Computed values

Calculations on a V_O–H complex near the Al₂O₃/GaN(0001) interface (2.7 Å into the amorphous Al2O3 from interface 1, the Ga face, (0001), of GaN against Al2O3) with TASK (remark: one site in one model; the passivant doesn't stay bonded at the defect; includes a wider rearrangement of the stack; its depth differs with its charge; the same calculation in HSE06 missed its lab check) yield a thermodynamic charge transition level ε(+3/+1) referenced to the GaN valence band maximum of 1.71 eV. With r2SCAN, we obtain for an N vacancy near the SiO₂/GaN interface, polar faces of GaN (3.2 Å into the GaN from interface 2, the N face, (000-1), of GaN against SiO2, at a site bonded to 4 Ga) (remark: one site in one model; one charge is only metastable; the same calculation in HSE06 missed its lab check) a thermodynamic charge transition level ε(+1/0) referenced to the GaN valence band maximum of 2.37 eV.